First-principles data

formula  space group  system  functional  remark  result  measured
Sr4Se3S  Pm-3m  -  PBE  -  bulk modulus 43 GPa  -
Si6C5Ge  #1  Bi substitutional on Ge (Bi_Ge), on 1 of 4 sublattice sites  PBEsol  -  lattice constant a 3.118 Å; lattice constant b 6.543 Å; lattice constant c 7.304 Å; mean distance from the doped site to its 4 nearest neighbours 2.489 Å; change in volume per atom 1.298 %  -
rhombohedral WS2  -  two-dimensional crystal, N = 2 layers  rev-vdW-DF2  doubtful  electron effective mass 0.67 m_e  -
Zn2Hg2Se2TeS  #160  (11-20) surface plane, 10.7 Å slab  LDA  -  ionization potential 5.5 eV  -
CoPtGeSi  #99  (110) surface plane, 9.3 Å slab  PBEsol  -  surface energy 1.0 J/m2  -
InSc2YN4  #119  (100) surface plane, 11.6 Å slab  HSEsol  -  ionization potential 4.3 eV  -
orthorhombic PdS2  Pbca  (010) surface, 5.6 Å film  r2SCAN+rVV10  -  electron affinity 5.0 eV  -
orthorhombic PtSi  #62  (100) surface plane, 5.7 Å slab  PBE  -  surface energy 1.4 J/m2  -
Ru2BaP2  #139  (101) surface plane, 7.6 Å slab  PBE  -  density of states within about 0.2 eV of the Fermi level 0.766 states/eV per atom  -
SnGe15  #156  neutral vacancy on the Ge sublattice (V_Ge) (site 6 of 15), 48-atom cell, Sn-rich growth conditions  SevenNet-l3i5 (machine-learned potential)  -  formation energy 1.6 eV  -
Cd3Se2Te  Cmc21  -  HSE06@PBE  -  calculated widest gap near the Fermi level 1.442 eV; calculated gap between filled and empty levels 1.442 eV  -
ZnMg2CdO4  #38  In substitutional on Zn (In_Zn), on 1 of 4 sublattice sites  PBEsol  -  lattice constant a 3.356 Å; lattice constant b 7.915 Å; lattice constant c 8.315 Å; mean distance from the doped site to its 4 nearest neighbours 2.107 Å; change in volume per atom 2.397 %  -
SnGeSb4Te8  #12  -  HSE06@PBE  doubtful: the step to a band edge, which was taken from another method's bands, may not hold here  calculated smallest direct gap 0.278 eV  -
Co  #225  (111) surface plane, 6.0 Å slab  PET-OMat-S (machine-learned potential)  -  surface energy 2.1 J/m2  Co (Fm-3m): mean surface energy = 2.282 J/m² (high temperature, near melting point)
Cu3Au-type PtNi3  -  (111) surface plane, 8.4 Å slab  PBE  -  density of states within about 0.2 eV of the Fermi level 1.701 states/eV per atom; spin polarisation near the Fermi level -75.03 %; largest spin moment on one atom 0.763 μB  -
LiMgCo12P8  P-6m2  -  PET-OMat-S (machine-learned potential)  -  volume 11 Å³/atom  -